Computed values

Crystal	Symmetry	Functional	Result	measured
Al1 Ga1 O3	R3̄	r2SCAN	calculated density 5.30 g/cc; E_compound − E_competing phases 13 meV/atom; crystal binding energy relative to isolated atoms 5.68 eV/atom	-
La4 O12 Ti3	R3̄	r2SCAN	calculated density 6.32 g/cc; E_compound − E_competing phases 9 meV/atom; crystal binding energy relative to isolated atoms 7.01 eV/atom	-
Al1 La2 Ni4 Si3	P4̄m2	r2SCAN	calculated density 6.33 g/cc; E_compound − E_competing phases 15 meV/atom; crystal binding energy relative to isolated atoms 5.14 eV/atom; electronic DOS g(EF) 0.68 per eV per atom	-
In1 N1 Ti2	P6₃/mmc	r2SCAN	calculated density 6.52 g/cc; E_compound − E_competing phases -52 meV/atom; crystal binding energy relative to isolated atoms 5.34 eV/atom; electronic DOS g(EF) 0.55 per eV per atom	density 6.54 g/cm³ (hexagonal, X-ray density)
Mn1 Ni5	C2/m	r2SCAN	calculated density 8.76 g/cc; E_compound − E_competing phases 45 meV/atom; crystal binding energy relative to isolated atoms 4.51 eV/atom; electronic DOS g(EF) 0.79 per eV per atom	-
Ca1 Pd6 Ti1	P4/mmm	r2SCAN	calculated density 9.47 g/cc; E_compound − E_competing phases 16 meV/atom; crystal binding energy relative to isolated atoms 4.52 eV/atom; electronic DOS g(EF) 0.61 per eV per atom	-
Ho3Cu4Sn4	Immm	r2SCAN	calculated density 9.13 g/cc; E_compound − E_competing phases 10 meV/atom; electronic DOS g(EF) 0.19 per eV per atom	-
Cd₃Al₂Ge₃O₁₂ garnet	-	r2SCAN	calculated density 6.02 g/cc; E_compound − E_competing phases -32 meV/atom; crystal binding energy relative to isolated atoms 4.90 eV/atom	density 5.97 g/cm³ (garnet, powder, buoyancy in n-octane)
LaScS3	Pnma	r2SCAN	calculated density 4.07 g/cc; E_compound − E_competing phases -25 meV/atom; crystal binding energy relative to isolated atoms 5.76 eV/atom	-
ilmenite LN	-	r2SCAN	calculated density 4.41 g/cc; E_compound − E_competing phases 31 meV/atom; crystal binding energy relative to isolated atoms 6.07 eV/atom	LiNbO3 (trigonal, R3c): density 4.64 g/cm³ (X-ray density)
ZnSe₂ (zinc diselenide)	P4̄2₁m	r2SCAN	calculated density 4.81 g/cc; E_compound − E_competing phases 97 meV/atom; crystal binding energy relative to isolated atoms 2.65 eV/atom	-
Li4 Mn1 O6 Pb1	C2/c	r2SCAN+U	calculated density 5.53 g/cc; E_compound − E_competing phases 31 meV/atom	-
hexagonal barium titanium oxide	-	r2SCAN	calculated density 5.86 g/cc; E_compound − E_competing phases 8 meV/atom; crystal binding energy relative to isolated atoms 6.44 eV/atom	density 5.806 g/cm³ (hexagonal)
As2 Ni2 Sr1	I4/mmm	r2SCAN	calculated density 6.50 g/cc; E_compound − E_competing phases -10 meV/atom; crystal binding energy relative to isolated atoms 4.09 eV/atom; electronic DOS g(EF) 0.63 per eV per atom	-
MgHg2CdS4	I-42m	r2SCAN+rVV10	calculated density 5.62 g/cc; E_compound − E_competing phases 42 meV/atom; crystal binding energy relative to isolated atoms 2.82 eV/atom	-
Cd1 Pt1 Y4	F4̄3m	r2SCAN	calculated density 6.83 g/cc; E_compound − E_competing phases -13 meV/atom; crystal binding energy relative to isolated atoms 4.53 eV/atom; electronic DOS g(EF) 0.85 per eV per atom	-
Sc3Au	Cmcm	PBEsol	calculated density 6.37 g/cc; E_compound − E_competing phases 74 meV/atom; electronic DOS g(EF) 1.42 per eV per atom	-
Cd2 Tm1	P6/mmm	r2SCAN	calculated density 9.33 g/cc; E_compound − E_competing phases -23 meV/atom; electronic DOS g(EF) 0.61 per eV per atom	-
Ba1 Ga2 Se6 Si1	P1	r2SCAN	calculated density 4.80 g/cc; E_compound − E_competing phases 2 meV/atom; crystal binding energy relative to isolated atoms 3.81 eV/atom	Ba1 Ga2 Se6 Si1 (trigonal, R3): density 4.984 g/cm³ (calculated from X-ray cell)
Pr3 Sb5 Ti1	P6₃/mcm	r2SCAN	calculated density 7.26 g/cc; E_compound − E_competing phases 42 meV/atom; electronic DOS g(EF) 0.35 per eV per atom	-
Rb2WO4	C2/m	r2SCAN+rVV10	calculated density 4.99 g/cc; E_compound − E_competing phases -100 meV/atom; crystal binding energy relative to isolated atoms 5.43 eV/atom	-
Ca2 Cu1 Ge2	C2/m	r2SCAN	calculated density 4.53 g/cc; E_compound − E_competing phases 6 meV/atom; crystal binding energy relative to isolated atoms 3.77 eV/atom; electronic DOS g(EF) 0.31 per eV per atom	-
wurtzite-stannite CZGS	-	r2SCAN	calculated density 4.41 g/cc; E_compound − E_competing phases 6 meV/atom; crystal binding energy relative to isolated atoms 3.68 eV/atom	density 4.34 g/cm³ (orthorhombic)
Ag₃BO₃ (silver(I) orthoborate)	R32	r2SCAN	calculated density 6.79 g/cc; E_compound − E_competing phases 58 meV/atom; crystal binding energy relative to isolated atoms 4.28 eV/atom; electronic DOS g(EF) 0.14 per eV per atom	-
YInTe3	R3m	r2SCAN+rVV10	calculated density 5.52 g/cc; crystal binding energy relative to isolated atoms 3.93 eV/atom	-
Ge2SeS2	Cc	r2SCAN+rVV10	calculated density 3.39 g/cc; E_compound − E_competing phases 134 meV/atom; crystal binding energy relative to isolated atoms 3.60 eV/atom	-
TeSe2	C2	r2SCAN+rVV10	calculated density 5.48 g/cc; E_compound − E_competing phases -5 meV/atom; crystal binding energy relative to isolated atoms 2.65 eV/atom	-
Ba4 Co2 O9	P3̄m1	r2SCAN	calculated density 6.05 g/cc; E_compound − E_competing phases 174 meV/atom; crystal binding energy relative to isolated atoms 4.87 eV/atom	-
Cu5Zn8	I-43m	r2SCAN	calculated density 8.36 g/cc; E_compound − E_competing phases -14 meV/atom; crystal binding energy relative to isolated atoms 2.52 eV/atom; electronic DOS g(EF) 0.15 per eV per atom	-
Fe6CoSi	P4/mmm	r2SCAN	calculated density 7.68 g/cc; E_compound − E_competing phases 29 meV/atom; crystal binding energy relative to isolated atoms 4.82 eV/atom; electronic DOS g(EF) 0.53 per eV per atom	-
La6 Si2 Zn1	P6̄2m	revTPSS	calculated density 6.26 g/cc; electronic DOS g(EF) 1.32 per eV per atom	-
Cr4SiS8	F-43m	r2SCAN+U	calculated density 3.37 g/cc; E_compound − E_competing phases 44 meV/atom	-